crystal; space group; case; theory; remark; result
Y2Ir3Ga intermetallic; R-3m, rhombohedral; -; r2SCAN meta-GGA; -; ρλ along the c-axis 10.53 10⁻¹⁶ Ω m²
RhCu2Ga intermetallic; P4/mmm, tetragonal; -; PET-MAD-S 1.6 (machine-learned potential); -; lowest zone-centre optic mode frequency (negative when imaginary) 137.3 1/cm
WTiS2Te2; P-6m2, hexagonal; +2% uniaxial strain parallel to [11-20]; HSEsol; -; calculated bandgap energy 0.00 eV
Zn4RhNi intermetallic; I4/mmm, tetragonal; -; DFT (PBEsol); -; atomic volume 15.5 Å^3/atom
SnMo2S2Se4; P3m1, trigonal; -; rVV10; -; ΔEf -0.42 eV atom⁻¹
BaPBiO6; P312, trigonal; cell parameters taken from BaVBiO6; DFT (PBEsol); doubtful; static εr 15.7
ThOHBr; R-3m; on the lattice of ThOHCl; HSE06+D3(BJ); -; calculated lowest direct band-gap energy E_dir 4.882 eV
calcium platinum oxide (Ca2PtO4); Cmmm, orthorhombic; -; r2SCAN meta-GGA; -; atomic volume 14.5 Å^3/atom
CuAgBa2Te2F2; P-4m2, tetragonal; pressurized to 4 GPa; r²SCAN+D3(BJ)-ATM; -; atomic volume 22.1 Å^3/atom
Lu2NbVO8; I-4; -; HSE06 hybrid DFT; -; atomic volume 11.8 Å^3/atom
magnesium silver gallium telluride (MgAgGaTe3); Cm, monoclinic; -; BLYP+SOC; doubtful: it includes the strain energy of another functional's geometry; ΔEf -0.53 eV atom⁻¹
yttrium nickel boride (YNiB2); Amm2, orthorhombic; pressurized to 4 GPa; r2SCAN meta-GGA; -; calculated bandgap energy 0.00 eV